Simulation summary

1. the gas-phase dissociation IrCl2Br2 → IrClBr2 + Cl: CCSD(T)//ωB97X-D3(BJ) (remark: not checked against measurements; a ground state's spin is unsure) bond dissociation energy at 0 K 2.17 eV
2. reaction SCl3(g) → SCl2(g) + Cl(g): B2GP-PLYP-D3(BJ)//ωB97X-D3(BJ) (remark: not checked against measurements) bond dissociation energy at 0 K 0.70 eV
3. gas-phase dissociation Ru(C6H6)(cod) → Ru(cod) + C6H6, cod: 1,5-cyclooctadiene: r2SCAN-D4//ωB97X-D3(BJ) (remark: not checked against measurements) bond dissociation energy at 0 K 2.45 eV
4. gas-phase dissociation Se(NEtMe)(OH) → Se(OH) + NEtMe: PBE0-D3(BJ)//ωB97X-D3(BJ) (remark: not checked against measurements) bond dissociation energy at 0 K 2.16 eV